DFT (r2SCAN) gives CaAu₂SiSTe₃ in Cm (remark: doubtful) a harmonic average of the effective mass of holes over crystal directions of 0.376 m_0.

vdW-DF-cx predicts that Ge₂TiF₈ in C2/m has a harmonic average of the effective mass of holes over crystal directions of 1.195 m_0.

Experimentally, Zn0.6Mg0.4O (alloy, wurtzite, P63mc) has an optical gap of 4.35 eV (film, 298 K, approximate, excitonic absorption edge, barrier layers, optical transmittance). GW (G0W0 from HSE06) gives Mg₂Zn₃O₅ in Cm (using the Cd₂Zn₃O₅ cell parameters) a calculated band gap of 3.54 eV.

WC gives TaIrSi in F-43m a calculated band gap of 0.75 eV.